When one impact of a neutral 25 eV H atom on Si(100)-(2×1), with one F on each dimer atom (incident along the normal, on a line that passes 1.31 Å from Si 2.5 Å below the top and 0.63 Å from Si 3.9 Å below the top, slab at 0 K, at the moment of the greatest force on the projectile) is calculated with PBEsol on r2SCAN geometries (remark: not checked against measurements; one trajectory, not a mean), the potential energy referenced to the undisturbed surface and a distant projectile is 18.09 eV.
We ran r²SCAN on one impact of a neutral 8 eV He atom on clean (100) surface of tungsten (incident along the normal, on a line that passes 0.81 Å from W at the top and 1.67 Å from W 1.5 Å below the top, slab at 0 K, at the moment of the greatest force on the projectile) (remark: not checked against measurements; one trajectory, not a mean) and found that its potential energy referenced to the undisturbed surface and a distant projectile is 5.78 eV.
When one impact of a neutral 25 eV Ar atom on initially bare Cu(111), after adding 9.1 Cl per nm² (incident along the normal, on a line that passes 0.30 Å from Cu 0.5 Å below the top and 1.30 Å from Cu 2.5 Å below the top, slab at 0 K, at the moment of the greatest force on the projectile) is calculated with PBEsol on r2SCAN geometries (remark: not checked against measurements; one trajectory, not a mean), the potential energy referenced to the undisturbed surface and a distant projectile is 15.63 eV.
We ran RPBE on r2SCAN geometries on one impact of a neutral 14.3 eV Xe atom on clean (111) surface of platinum (incident angle 45° (0° = normal), undeflected path 1.53 Å from one Pt and 1.54 Å from a second, both in the topmost layer, sample at 0 K, frame with the highest force on the projectile) (remark: not checked against measurements; one trajectory, not a mean) and found that its potential energy referenced to the undisturbed surface and a distant projectile is 5.45 eV.